Computed values

| crystal | case | method | result |
|---|---|---|---|
| the fifth transition state in the aqueous cleavage of the Ge-N bond of Ge(OH)3-NH2 (a cluster model of the oxidised surface of a nitride of Ge) by H2O2 (keeping its O-O bond) | 3 further explicit waters, etchant at 1 mol/L, associative path; at this point: Ge-N breaks | ωB97M-V/SMD//B3LYP-D4 | Ge-N Wiberg bond order (bond to the leaving group) 0.08; IAO net charge q(Ge) of the central atom 1.76 e; leaving-nitrogen IAO charge -0.86 e |
| second transition state in the aqueous cleavage of the Ge-N bond of Ge(OH)3-NHGeH3 (a cluster model of germanium oxynitride) by acid hydrolysis with H3O⁺ | 3 further explicit waters, etchant at 1 mol/L, associative path; at this point: H transfer | ωB97M-V/SMD//B3LYP-D4 | Ge-N Wiberg bond order (bond to the leaving group) 0.50; IAO net charge q(Ge) of the central atom 1.72 e; leaving-nitrogen IAO charge -0.86 e |
| the second transition state in the aqueous cleavage of the Ge-N bond of Ge(OH)3-NHGe(OH)3 (a cluster model of the oxidised surface of a nitride of Ge) by HF with H3O⁺ | 3 further explicit waters, etchant at 1 mol/L, its parts already together, associative path; at this point: Ge-N breaks | ωB97M-V/SMD//B3LYP-D4 | Ge-N Wiberg bond order (bond to the leaving group) 0.07; IAO net charge q(Ge) of the central atom 1.84 e; leaving-nitrogen IAO charge -0.96 e |
| third transition state in the aqueous cleavage of the Ge-N bond of Ge(OH)3-NHGeH3 (a cluster model of germanium oxynitride) by OH⁻ | 3 further explicit waters, etchant at 1 mol/L, associative path; at this point: H transfer | ωB97M-V/SMD//B3LYP-D4 | Ge-N Wiberg bond order (bond to the leaving group) 0.42; IAO net charge q(Ge) of the central atom 1.66 e; leaving-nitrogen IAO charge -0.85 e |
| the second intermediate in the aqueous cleavage of the Ge-N bond of Ge(OH)3-NHGe(OH)3 (a cluster model of the oxidised surface of a nitride of Ge) by HF2⁻ | 3 further explicit waters, etchant at 1 mol/L, associative path; at this point: adduct | ωB97M-V/SMD//B3LYP-D4 | Ge-N Wiberg bond order (bond to the leaving group) 0.46; IAO net charge q(Ge) of the central atom 1.74 e; leaving-nitrogen IAO charge -0.90 e; Wiberg bond index of the newly formed Ge–F bond 0.50 |
| second transition state in the aqueous cleavage of the Ge-N bond of Ge(OH)3-NH2 (a cluster model of the oxidised surface of a nitride of Ge) by HF with H3O⁺ | 3 further explicit waters, etchant at 1 mol/L, its parts already together, associative path; at this point: Ge-N breaks | ωB97M-V/SMD//B3LYP-D4 | Ge-N Wiberg bond order (bond to the leaving group) 0.08; IAO net charge q(Ge) of the central atom 1.84 e; leaving-nitrogen IAO charge -0.85 e |
| first transition state in the aqueous cleavage of the Ge-N bond of Ge(OH)3-NHGe(OH)3 (a cluster model of the oxidised surface of a nitride of Ge) by F⁻ | 3 further explicit waters, etchant at 1 mol/L, associative path; at this point: Ge-F forms | ωB97M-V/SMD//B3LYP-D4 | Ge-N Wiberg bond order (bond to the leaving group) 0.76; IAO net charge q(Ge) of the central atom 1.71 e; leaving-nitrogen IAO charge -1.09 e; Wiberg bond index (WBI) for the incipient Ge–F bond 0.14 |
| first intermediate in the aqueous cleavage of the Ge-N bond of Ge(OH)3-NH2 (a cluster model of the oxidised surface of a nitride of Ge) by H2O2 (keeping its O-O bond) | 3 further explicit waters, etchant at 1 mol/L, associative path; at this point: adduct | ωB97M-V/SMD//B3LYP-D4 | Ge-N Wiberg bond order (bond to the leaving group) 0.45; IAO net charge q(Ge) of the central atom 1.71 e; leaving-nitrogen IAO charge -0.74 e |
| the third transition state in the aqueous cleavage of the Ge-N bond of Ge(OH)3-NH2 (a cluster model of the oxidised surface of a nitride of Ge) by H2O2 (keeping its O-O bond) | 3 further explicit waters, etchant at 1 mol/L, associative path; at this point: 3 H transfers | ωB97M-V/SMD//B3LYP-D4 | Ge-N Wiberg bond order (bond to the leaving group) 0.44; IAO net charge q(Ge) of the central atom 1.64 e; leaving-nitrogen IAO charge -0.74 e |
| third intermediate in the aqueous cleavage of the Ge-N bond of Ge(OH)3-NHGe(OH)3 (a cluster model of the oxidised surface of a nitride of Ge) by F⁻ | 3 further explicit waters, etchant at 1 mol/L, associative path; at this point: adduct | ωB97M-V/SMD//B3LYP-D4 | Ge-N Wiberg bond order (bond to the leaving group) 0.38; IAO net charge q(Ge) of the central atom 1.70 e; leaving-nitrogen IAO charge -0.90 e; Wiberg bond index of the newly formed Ge–F bond 0.47 |
| second transition state in the aqueous cleavage of the Ge-N bond of Ge(OH)3-NH2 (a cluster model of the oxidised surface of a nitride of Ge) by H2O2 (keeping its O-O bond) | 3 further explicit waters, etchant at 1 mol/L, associative path; at this point: Ge-O forms | ωB97M-V/SMD//B3LYP-D4 | Ge-N Wiberg bond order (bond to the leaving group) 0.51; IAO net charge q(Ge) of the central atom 1.70 e; leaving-nitrogen IAO charge -0.75 e; Wiberg bond index (WBI) for the incipient Ge–O bond 0.05 |